Computed values

r²SCAN run on am-InGaZnO4, O atom (bonded to 3 In and 1 Zn; 2.71 Å from the defect) at an O vacancy (charge 0; the missing O was bonded to 3 In and 1 Zn; nearest metals In at 1.7 Å, Zn at 1.7 Å, In at 2.3 Å, In at 2.6 Å and Ga at 3.6 Å) (remark: not checked against measurements; a learned potential made the glass; with the core hole its sign may differ) finished: initial-state O 1s binding energy relative to the average for oxygen in the defect-free film = 0.36 eV, initial-state contribution to the O 1s binding energy shift, referenced to the same atom with no defect present = 0.24 eV
r2SCAN+rVV10 run on α-cristobalite SiO2(101) with 4.9 single silanols per nm², C atom (in C4H13N2Zr; bonded to 3 H and N; C-N 1.44 Å) of the adsorbed product of the step O-Zr(NMe2)3* → O-ZrH(NMe2)2* + MeN=CH2 (earlier: Zr(NMe2)4 binds at O-H and loses NMe2 as HNMe2), coverage 0.61 per nm² (remark: the product may have lower forms) finished: C-H bond length (min) = 1.10 Å, max. C-H bond distance = 1.11 Å, height above the topmost non-hydrogen atom of the adsorbate-free surface = 3.3 Å